Simulation summary

We ran PBEsol+DMFT at 600 K on LaMnOP (P4/nmm) (double counting: following, kelvin: 600) and found that its magnetic-ion contribution to the states at the poorer edge of that gap is 28 %. We ran PBEsol+DMFT at 600 K on zinc-blende manganese selenide and found that its magnetic-ion contribution to the states at the poorer edge of that gap is 0.0 %. When Ag2Cl4Mn (P-42m) is calculated with PBEsol+DMFT at 600 K, the magnetic-ion contribution to the states at the poorer edge of that gap is 3 %. When GaLa2MnO6 (P21/c) (double counting: following, kelvin: 600) is calculated with PBEsol+DMFT at 600 K, the magnetic-ion contribution to the states at the poorer edge of that gap is 65 %. We ran PBEsol+DMFT at 600 K on ferrous chloride (C2/m) (double counting: following, kelvin: 600) and found that its magnetic-ion contribution to the states at the poorer edge of that gap is 93 %. We ran PBEsol+DMFT at 600 K on layered lithium iron(III) oxide (R-3m) and found that its magnetic-ion contribution to the states at the poorer edge of that gap is 46 %.